BEEF-vdW gives B$_{8}$CaNb$_{2}$Zr (Immm, orthorhombic) a DOS near E$_{F}$ (about ±0.4 eV) of 0.162 states/eV per atom.
DFT-LDA gives LuNi3Cu2 (P6/mmm) a DOS near E$_{F}$ (about ±0.4 eV) of 0.811 states/eV per atom.
rVV10 gives 1T-platinum(IV) selenide (P$\bar{3}$m1, trigonal) a DOS near E$_{F}$ (about ±0.4 eV) of 0.285 states/eV per atom.
r2SCAN meta-GGA gives NiPt$_{2}$Sc (Cmmm, orthorhombic) a DOS near E$_{F}$ (about ±0.4 eV) of 0.510 states/eV per atom, a spin polarization near the Fermi level of -52.66 % and a highest spin moment of any atom of 0.583 μB.
HSE06 hybrid DFT predicts that Hg2Sn4Se5Te (P3m1) has a DOS near E$_{F}$ (about ±0.4 eV) of 0.212 states/eV per atom.
HSE06 hybrid DFT gives C$_{3}$HfTi$_{2}$ (P$\bar{3}$m1, trigonal) (under an applied pressure of 15 GPa) a DOS near E$_{F}$ (about ±0.4 eV) of 0.077 states/eV per atom.
r2SCAN meta-GGA predicts that As$_{2}$CrHf (P$\bar{3}$m1, trigonal) (+1% (0001) biaxial strain) has a DOS near E$_{F}$ (about ±0.4 eV) of 0.434 states/eV per atom, a highest zone-center phonon frequency of the computed cell of 243.3 cm^-1, a highest spin moment of any atom of 3.180 μB, an elastic strain energy of 2.071 meV per atom and a mean in-plane normal stress in the tension-positive convention of 1.770 GPa.
DFT-LDA gives Co$_{9}$Ta$_{2}$Ti (P$\bar{3}$m1, trigonal) (+1.5% (0001) biaxial strain) a DOS near E$_{F}$ (about ±0.4 eV) of 1.307 states/eV per atom.
BLYP predicts that rock salt hafnium(III) nitride has a DOS near E$_{F}$ (about ±0.4 eV) of 0.300 states/eV per atom.
BEEF-vdW predicts that AgCo$_{3}$NbNi (R3m, rhombohedral) has a DOS near E$_{F}$ (about ±0.4 eV) of 1.114 states/eV per atom, a spin polarization near the Fermi level of -45.59 % and a highest spin moment of any atom of 1.189 μB.
r2SCAN+D3(BJ)-ATM gives BaClN$_{2}$Sr (P$\bar{1}$, triclinic) a DOS near E$_{F}$ (about ±0.4 eV) of 0.389 states/eV per atom and a ΔE$_{mix}$ vs. C2/c Sr$_{2}$N$_{2}$Cl and C2/c Ba$_{2}$N$_{2}$Cl of 11.91 meV per atom.
GGA-PBEsol predicts that MnPt (platinum manganese) (Pmma, orthorhombic) has a DOS near E$_{F}$ (about ±0.4 eV) of 0.659 states/eV per atom, a highest zone-center phonon frequency of the computed cell of 245.8 cm^-1 and a highest spin moment of any atom of 3.688 μB. In experiments on MnPt (tetragonal, P4/mmm), the ordered moment is 4.3 μB (for Mn, 290 K).
GGA-PBEsol gives Ag$_{3}$CuTi$_{2}$ (P$\bar{6}$m2, hexagonal) a DOS near E$_{F}$ (about ±0.4 eV) of 0.761 states/eV per atom, an isotropic shear modulus μ (Hill approximation) of 46.57 GPa, a modulus of elasticity (Hill average) of 125.4 GPa, a highest zone-center phonon frequency of the computed cell of 228.9 cm^-1, a ΔE$_{mix}$ vs. P6/mmm TiCu$_{2}$ and P6/mmm TiAg$_{2}$ of 33.01 meV per atom and a Hill-averaged Poisson ratio of 0.346.
WC gives theta-manganese mononitride a DOS near E$_{F}$ (about ±0.4 eV) of 0.451 states/eV per atom and a highest spin moment of any atom of 3.063 μB. In experiments on MnN (θ, tetragonally distorted rocksalt, I4/mmm), the ordered moment is 3.3 μB (for Mn, 298 K, neutron powder diffraction).
r2SCAN+rVV10 gives Cu$_{2}$Mg$_{3}$NiY$_{6}$ (Cmmm, orthorhombic) (+0.5% (010) biaxial strain) a DOS near E$_{F}$ (about ±0.4 eV) of 0.700 states/eV per atom, an elastic strain energy of 0.281 meV per atom and a mean in-plane normal stress in the tension-positive convention of 0.397 GPa.
DFT-LDA predicts that cubic BaMoO$_{3}$ has a DOS near E$_{F}$ (about ±0.4 eV) of 0.367 states/eV per atom.
mBEEF gives Rh10SnPb (C2/m) a DOS near E$_{F}$ (about ±0.4 eV) of 1.091 states/eV per atom.
r2SCAN meta-GGA gives CoNbPd (Imm2, orthorhombic) a DOS near E$_{F}$ (about ±0.4 eV) of 0.786 states/eV per atom and a highest zone-center phonon frequency of the computed cell of 237.6 cm^-1.
TM predicts that S$_{7}$SeTa$_{2}$W$_{2}$ (P3m1, trigonal) has a DOS near E$_{F}$ (about ±0.4 eV) of 0.336 states/eV per atom.
optB86b-vdW+SOC gives NbVBr6 (I4/mmm) a DOS near E$_{F}$ (about ±0.4 eV) of 0.681 states/eV per atom, a highest spin moment of any atom of 2.257 μB and a largest absolute orbital contribution to an atom's magnetic moment of 0.141 μB.
r2SCAN meta-GGA predicts that FeB$_{4}$ (iron tetraboride) (Pnnm, orthorhombic) has a DOS near E$_{F}$ (about ±0.4 eV) of 0.337 states/eV per atom, an isotropic shear modulus μ (Hill approximation) of 207.6 GPa, a modulus of elasticity (Hill average) of 501.6 GPa, a Hill-averaged Poisson ratio of 0.208, a polycrystalline longitudinal sound velocity of 11.04 km/s and a S-wave velocity of the polycrystalline material of 6.700 km/s.
GGA-PBEsol predicts that In$_{5}$Ni$_{2}$SnSr$_{2}$ (C2, monoclinic) has a DOS near E$_{F}$ (about ±0.4 eV) of 0.507 states/eV per atom, an isotropic shear modulus μ (Hill approximation) of 22.93 GPa, a modulus of elasticity (Hill average) of 60.97 GPa, a highest zone-center phonon frequency of the computed cell of 230.0 cm^-1, a Hill-averaged Poisson ratio of 0.329 and a polycrystalline longitudinal sound velocity of 3.616 km/s.
GGA-PBEsol gives CrLi$_{3}$Mo$_{2}$O$_{6}$ (C2/m, monoclinic) (remark: not the ground state) a DOS near E$_{F}$ (about ±0.4 eV) of 0.213 states/eV per atom, a spin polarization near the Fermi level of -18.18 % and a highest spin moment of any atom of 1.731 μB.
r2SCAN meta-GGA predicts that As$_{2}$BaIr$_{2}$ (I4/mmm, tetragonal) has a DOS near E$_{F}$ (about ±0.4 eV) of 0.460 states/eV per atom.